Calculated properties

compound & case & functional & remark & absolute IR intensity A per cell (E-field perpendicular to the surface) [km/mol] \\
\hline
hydroxylated α-cristobalite SiO$_2$(101) (single silanols, 4.9 OH/nm²) & band of the bend of OH bonded to Hf (mixed with the Hf-O stretch of OH bonded to Hf; torsion of OH bonded to Si; the lower in wavenumber of 2 such; one mode per cell) at the reacting site before the step O-HfCl(OH)2* + H2O → O-Hf(OH)3* + HCl (earlier: HfCl4 binds at O-H and loses Cl as HCl, then H2O replaces the grafted group's Cl with OH, releasing HCl (twice)), computational cell 1.6 nm² in area & r²SCAN+rVV10 & not checked against measurements & 0.3 \\